AgNCO (R-3)
functional: DFT-HSE06
c-axis length: 5.760 Å
experiment: a = 15.427, c = 5.726 Å (trigonal, single crystal, X-ray diffraction)

aluminum indium gallium oxide Al5InGa6O18 (P1)
functional: DFT-PBEsol
remark: doubtful
direction-averaged hole mass mh (harmonic mean): 4.688 m_e

In4Ga3P3As4 (Cm), Sn substituting for In (next to 3 As and 1 P), 1 in 12
functional: vdW-DF3-opt2
remark: doubtful: it includes the strain energy of another functional's geometry
substitution energy E_sub: 0.45 eV

strontium technetium oxide SrTcO3 (C2/m), (100) surface, film thickness 12.2 Å
functional: SOGGA
ionisation energy: 3.33 eV

francium rubidium selenide FrRb3Se2 (P-4m2), neutral francium vacancy, simulation box of 24 atoms
functional: DFT-HSE06
calculated max. energy gap near EF: 2.184 eV
M_tot per cell: 1 μ_B
largest atomic spin magnetic moment: 0.074 μ_B

intermetallic Hf3MoFe8 (Cm), neutral iron vacancy (site 2 of 4), 36 atoms per supercell, pure elements as reference
functional: DFT-PBEsol
ΔEf: 2.86 eV

ZnGePAs (Cc), (010) surface, 3.9 Å film
functional: DFT-HSE06
average distance from each atom to its closest neighbor: 2.282 Å
vertical distance between the film's topmost and bottommost nuclei: 2.659 Å
minimum distance between any two atoms: 2.230 Å

hafnium niobium germanide Hf2NbGe2 (P4/mbm)
functional: DFT-PBEsol
calculated Eg: 0.00 eV

strontium lanthanum nickel oxide SrLaNiO4 (Cmcm), lanthanum-site yttrium, substitution level 1/4
functional: DFT-r2SCAN
near-Fermi-level density of states (DOS, window half-width ≈ 0.4 eV): 0.115 states/eV per atom
spin polarisation in the vicinity of the Fermi level: 80.67 %
M_tot per cell: 3.998 μ_B
largest atomic spin magnetic moment: 1.173 μ_B

Mg2C3 (Pnnm), Ag substituting for Mg, 1 in 16
functional: DSH
remark: doubtful: a hybrid seldom loses a moment, so this one has probably kept a false state from its start
calculated max. energy gap near EF: 2.216 eV
calculated HOMO-LUMO gap: 0.000 eV
M_tot per cell: 0.000 μ_B
largest atomic spin magnetic moment: 0.000 μ_B

VCsP2S7 (C2)
functional: SOGGA11
calculated HOMO-LUMO gap: 0.000 eV

intermetallic Pt2Ni3 (101) (I4/mmm), film thickness 10.6 Å
functional: DFT-HSE06
net magnetic moment μ: 0.68 μB/atom

intermetallic CoAu3Al6 (P3m1)
functional: DFT-HSE06
near-Fermi-level density of states (DOS, window half-width ≈ 0.2 eV): 0.151 states/eV per atom

hafnium niobium phosphide HfNb2P (Cmcm), hafnium-site titanium, substitution level 1/6
functional: DFT-PBEsol
substitution energy E_sub: 0.39 eV

intermetallic ThIrAl (P31m), iridium-site ruthenium (next to 3 Al and 6 Th), substitution level 1/9
functional: DFT-PBEsol
substitution energy E_sub: 0.89 eV

platinum cobalt nickel silicide PtCoNi2Si2 (P4mm)
functional: vdW-DF2
calculated Eg: 0.00 eV

SrPd2Zn (C2/m), neutral Zn vacancy (site 2 of 2), 36-atom cell, from the pure elements
functional: DFT-r2SCAN
ΔEf: 1.51 eV

BeMgGe2P4 (C2)
functional: DFT-PBEsol
atomic volume: 19.5 Å3/atom

intermetallic Ti6PdSn (Pm-3)
functional: OFR2
near-Fermi-level density of states (DOS, window half-width ≈ 0.4 eV): 1.198 states/eV per atom

Al6Ga4P5Sb5 (P1), neutral aluminum vacancy (site 4 of 6), 40 atoms per supercell, pure elements as reference
functional: DFT-r2SCAN
remark: doubtful
ΔEf: 2.60 eV

In6Se7S (R-3m), intermediate pair configuration
functional: HSE06+D3(BJ)
remark: doubtful: it includes the strain energy of another functional's geometry
defect pairing energy (negative when pairing is favourable): -0.008 eV

lithium niobium oxide LiNbO2 (P63/mmc), niobium-site ruthenium, substitution level 1/8
functional: optB88-vdW
remark: doubtful: it includes the strain energy of another functional's geometry
substitution energy E_sub: 5.24 eV

magnesium cadmium mercury telluride Mg2CdHgTe4 (P3m1)
functional: DFT-r2SCAN
atomic volume: 34.6 Å3/atom

Sc6O3N2 (C2/m)
functional: DFT (LDA)
near-Fermi-level density of states (DOS, window half-width ≈ 0.4 eV): 0.363 states/eV per atom